Simulation summary

## SmPtGeBr7 [P21/m]
r2SCAN+rVV10 results
E_form: -1.2 eV/atom

## AgGeF₃ [C2/m]
r2SCAN meta-GGA results
E_form: -1.9 eV/atom

## ZrMo₂O₆ [P2₁/c]
r2SCAN meta-GGA results
E_form: -2.6 eV/atom

## Fe3SiO6F [P1]
r2SCAN+U results
E_form: -2.1 eV/atom

## Mn₃CoSb₅ [P6₃mc]
r2SCAN+rVV10 results
E_form: -0.1 eV/atom

## CuCo3O4 [P21/m]
r2SCAN+U results
E_form: -1.1 eV/atom

## Bi₂Cu₂O₅ [Pbcm]
r2SCAN+rVV10 results
E_form: -1.1 eV/atom

## Sn₂Si [C222₁]
r2SCAN meta-GGA results
E_form: 0.1 eV/atom

## MgMo2Se7 [P1]
r2SCAN+rVV10 results
E_form: -0.7 eV/atom

## BiMnV₂Te₂ [P3̄m1]
r2SCAN+rVV10 results
E_form: -0.3 eV/atom

## NbPdZn₂ [P4/mmm]
r2SCAN meta-GGA results
E_form: -0.4 eV/atom

## Sc8As2S15 [P-1], no spin
r2SCAN+rVV10 results
E_form: -1.8 eV/atom